1. zinc-blende BeTe, without spin polarization: r2SCAN+rVV10 density ρ 5.06 g/cm^3, cohesive energy of the solid 3.66 eV/atom [experimental value: BeTe (F-43m): density = 5.09 g/cm³, cohesive energy = 661 kJ/mol (heats of formation)]
2. Co3Fe4(PO4)6 [P-1]: r2SCAN+U (on a learned potential's structures, which DFT didn't relax again where its forces were small, with any size correction from that potential's own relaxations) Em (Cu_i, lowest-barrier path) 1.451 eV
3. Mn3Ni7 [C2/m]: DFT (r2SCAN) modulus of rigidity 90 GPa, E-modulus 232 GPa
4. spinel Co2GeO4: hybrid DFT (HSE06) mean atomic volume 10 Å^3/atom
5. B4Nb2Ta(001) surface [Immm]: DFT (r2SCAN) (remark: on (001), next to Nb) DFT-r2SCAN energy of side-by-side H2O dissociation products -3.05 eV
6. OsAl [Pm-3m], (111) surface: r2SCAN+rVV10 electron work function 5.0 eV
7. Mg3CuGa3 [Imm2]: DFT (r2SCAN) ΔHf -0.2 eV/atom
8. cubic O3SrV(210) surface: DFT (r2SCAN) electron work function 3.3 eV
9. ilmenite-type AsLiO3: DFT (r2SCAN) electron effective mass m* 0.56 m_0
10. spinel ZnIn2O4 [Fd-3m]: DFT (PBEsol) modulus of rigidity 60 GPa, E-modulus 160 GPa
11. Sb5Si3Zr4 [P-42m]: DFT (r2SCAN) net spin moment 0.0 μB per atom
12. Ti2InN [P63/mmc]: r2SCAN+rVV10 bulk modulus K 157 GPa
13. CuC3H2O4·H2O [Pmn2_1]: r2SCAN+U+rVV10 computed band gap 2.4 eV
14. CPbSc3 [Pm-3m]: DFT (r2SCAN) bulk modulus K 104 GPa
15. Ge2Pt5 [P4/mmm]: DFT (r2SCAN) ΔHf -0.3 eV/atom
16. BeHg3Se4 [I-42m]: hybrid DFT (HSE06) computed minimum direct band gap 0.80 eV
17. C2N4Si [Pn-3m]: r2SCAN+rVV10 ΔHf -0.2 eV/atom
18. CCaCsFO3 [P-62m]: DFT (r2SCAN) density ρ 3.70 g/cm^3, energy relative to competing phases -28 meV per atom, cohesive energy of the solid 5.44 eV/atom
19. BaCa2(AsO4)2 [R-3]: r2SCAN+rVV10 density ρ 4.75 g/cm^3, energy relative to competing phases 9 meV per atom, cohesive energy of the solid 5.29 eV/atom
20. Bi3PtTa12O36 [P1]: DFT (r2SCAN) (remark: the magnetic order is undecided) highest magnetic moment on any atom 0.50 μ_B, magnetic polarization J 0.02 T, energetic preference for ferromagnetism over the lowest-lying alternative ordering 0.0 meV per magnetic atom
21. Ca2Ge2O10TiZr [P-1]: DFT (r2SCAN) density ρ 4.30 g/cm^3, energy relative to competing phases 6 meV per atom, cohesive energy of the solid 6.06 eV/atom
22. Sn3SrTe4 [R-3m]: hybrid DFT (HSE06) computed minimum direct band gap 0.77 eV
23. BFe4Tb [P6/mmm]: DFT (r2SCAN) (remark: 4f moments left out) net spin moment 1.4 μB per atom
24. As2SrZn2(10-11) surface [P-3m1], against: InP: band alignment (HSE06, as a correction to r2SCAN+rVV10) conduction-band discontinuity ΔEC with respect to InP (HSE06 hybrid functional) 1.47 eV, HSE06 hole injection barrier from InP -1.70 eV, minimum band offset relative to InP (HSE06) -1.70 eV